Computed values

| crystal | system | functional | remark | A_iso(¹¹⁵In) [MHz] | smallest-magnitude principal value of the ¹¹⁵In hyperfine tensor [MHz] | principal value of A(¹¹⁵In) with the second-largest magnitude [MHz] | largest-magnitude principal value of the ¹¹⁵In hyperfine tensor [MHz] |
|---|---|---|---|---|---|---|---|
| low-density a-InGaZnO4 (ρ = 4.75 g/cm³) | In atom (neighbours O at 2.05, 2.11, 2.12, 2.16 and 2.23 Å; nearest metal In at 3.28 Å; 4.94 Å from the defect) at an O vacancy (charge +1; the missing O was bonded to 1 In and 2 Zn; nearest metals In at 1.9 Å, Zn at 2.4 Å, Zn at 2.7 Å, Ga at 3.2 Å and Ga at 3.4 Å) | LAK on r²SCAN geometries | not checked against measurements; a learned potential made the glass; the isotropic part lacks core polarization; this form is never the stable one in HSE06 | 153 | 152 | 153 | 155 |
| amorphous In-Ga-Zn oxide (In:Ga:Zn = 1:1:2) | In atom (neighbours O at 2.03, 2.13, 2.22, 2.23, 2.28 and 2.31 Å; nearest metal Zn at 3.14 Å; 4.95 Å from the defect) at an O vacancy holding one H (charge 0; as H on metal; the missing O was bonded to 3 In and 1 Zn; nearest metals Zn at 1.9 Å, In at 2.2 Å, In at 2.8 Å, In at 3.4 Å and Zn at 3.8 Å) | DFT (r2SCAN) | not checked against measurements; a learned potential made the glass; this method's Ga and In couplings were 30 to 70% too small in two measured radicals; the isotropic part lacks core polarization; this form is never the stable one in HSE06 | 44.3 | 42.6 | 42.9 | 47.5 |